Sn4Ge4Te9S3 [P1, No. 1], ε_[100] = -1.5%, uniaxial
functional: rVV10
longest center-to-vertex distance in the S coordination polyhedron: 2.296 angstrom
strain averaged over the two transverse directions: 0.455 %

BaFe2SnO6 [R3, No. 146]
functional: PBEsol
calculated density: 6.348 g/cc
average nearest-neighbor distance ⟨dNN⟩: 2.016 angstrom
lattice parameter a: 5.424 angstrom
unit-cell edge length c: 14.28 angstrom
avg. NN distance at the Sn site (6 neighbors): 2.112 angstrom

K4CdP2 [R-3m], on the lattice of K4ZnP2
functional: PBEsol
computed band-gap energy: 0.97 eV

PtO2, two-dimensional structure, isotropic in-plane strain of -0.8%
functional: PW91
minimum optical phonon frequency ω_min at the Γ point (imaginary modes negative): 497.0 cm-1

wurtzite BAs [P6_3mc, No. 186]
functional: MACE-MPA-0 (machine-learned potential)
elastic stiffness coefficient c44: 69.34 GPa

ZrPtS2Se2, two-dimensional structure
functional: MS2
remark: doubtful
CBM depth below vacuum: 5.16 eV

In2GaSb2P [Cm, No. 8]
functional: revPBE+D3(BJ)
average volume per atom: 29.2 Å^3/atom

TaWMo2As4 [P-6m2, No. 187]
functional: PBE
ΔHf: 0.46 eV per atom